| Crystal | Symmetry | System | Method | Remark | Surface formation energy [J/m2] |
|---|---|---|---|---|---|
| Ru3Rh3Co | R3m | (11-20) surface, 4.0 Å film | SOGGA | doubtful: it includes the strain energy of another functional's geometry | 3.11 |
| NaBTiO4 | I-4, tetragonal | (1 0 0)-oriented surface, 4.9 Å thick layer | HISS | doubtful: it includes the strain energy of another functional's geometry | 0.54 |